MoO2Cl2 adsorbed on a full inhibitor layer of (3-aminopropyl)triethoxysilane (bound by APTES + H* → SiC7H18NO2* + C2H6O; 1.4 per nm²) on a-SiO2 with an OH site density of 4.1 sites/nm² (1.45 nm² cell) was studied in transition-state theory on HSE06-D3(BJ)//r²SCAN+rVV10 (remark: not checked against measurements; one patch of a glass that a learned potential made; the slab has a lower form; with estimated vibrations), where its Arrhenius activation energy of molecular desorption (400 °C) equals 1.01 eV, its log10 of the rate constant of molecular desorption in s⁻¹ (250 °C) equals 8.6, its log10 of the rate constant of molecular desorption in s⁻¹ (400 °C) equals 10.8 and its log10 of the rate constant of molecular desorption in s⁻¹ (550 °C) equals 12.2.